First-principles data

formula  symmetry  system  theory  remark  result
gaseous OPh  -  name: phenoxyl radical  binary-encounter-Bethe (BEB) theory on G0W0 levels//ωB97X-D3(BJ)  this method missed its lab check  maximum total electron ionization cross section σ_max 14.7 Å²
the aqueous cleavage of the Ge-O bond of Ge(OH)3-OSiH3 (a cluster model of SiGe's oxide) by H3PO4  -  no further explicit waters, etchant at 1 mol/L, associative path  PBE0-D3(BJ)/SMD//B3LYP-D4  this method missed its lab check  Gibbs free energy of activation ΔG‡ at 25 °C for the greatest climb from the reactants or any previously reached minimum 42.0 kJ/mol; log10(k_Eyring/s⁻¹) per bond at 25 °C with 1 mol/L etchant 5.4
4H-SiC  -  Ti–Mg defect pair (Ti_Si–Mg_Si), first defect on the hexagonal (h) and second on the cubic (k) Si site, net magnetic moment 3 μB when the charge is +1 and 2 μB when it is 0  DD-r2SCAN  the spin is unsure; the pair isn't bound at some charges; such values missed their lab check  vertical emission energy for radiative capture of an electron by the defect in charge state +1 2.89 eV; vertical photoionization energy for electron emission from charge state 0 3.50 eV; E_abs for hole photoemission to the valence band from q = +1 (vertical) 0.62 eV
HfZrO4  Cmmm  interstitial K  r²SCAN  -  Bader charge on K for defect charge state q = +1 0.70 e
gaseous SbH(tBu)2  -  name: bis(tert-butyl)hydridoantimony  binary-encounter-Bethe (BEB) theory on G0W0 levels//ωB97X-D3(BJ)  not checked against measurements  rate coefficient for ionization by electron impact (Maxwell–Boltzmann distribution, k_BT_e = 2 eV) 1.1e-15 m³/s; rate coefficient for ionization by electron impact (Maxwell–Boltzmann distribution, k_BT_e = 3 eV) 7.4e-15 m³/s; rate coefficient for ionization by electron impact (Maxwell–Boltzmann distribution, k_BT_e = 5 eV) 4.4e-14 m³/s; rate coefficient for ionization by electron impact (Maxwell–Boltzmann distribution, k_BT_e = 10 eV) 2.2e-13 m³/s
interstitial C near the interface of SiO2 on the polar faces of 4H-SiC (model 3)  -  3.6 Å into the 4H-SiC from interface 2, the C face, (000-1), of 4H-SiC against SiO2, bonded to 1 C + 3 Si at charge +2, bonded to 1 C + 3 Si at charge -2  HISS  one site in one model; includes a wider rearrangement of the stack; its depth differs with its charge; the same calculation in HSE06 missed its lab check  effective correlation energy U for defect charge q = 0 0.08 eV
hexagonal Ti3SiC2  #194  Pt diffusion by exchange with a vacancy, replacing silicon, with a silicon-site vacancy as its partner  RPBE on r2SCAN geometries  not checked against measurements  Eb(solute–vacancy), with Eb > 0 for attraction 0.01 eV
SiO2 (amorphous, OH coverage 4.1 nm⁻²)  -  reaction (O)2Zr(C5H5)(NMe2)* + H2O → (O)2Zr(C5H5)(OH)* + HNMe2 (co-reactant's ligand exchange; following O-H* + ZrCp(NMe2)3 → O-Zr(C5H5)(NMe2)2* + HNMe2 and then O-H* + O-Zr(C5H5)(NMe2)2* → (O)2Zr(C5H5)(NMe2)* + HNMe2; the grafted Zr is bonded to two O of the surface), cell area 1.45 nm²  r2SCAN+rVV10  one patch of a glass that a learned potential made; the reference surface relaxed to a lower form  d(Zr–O) of the new bond in the product 1.93 Å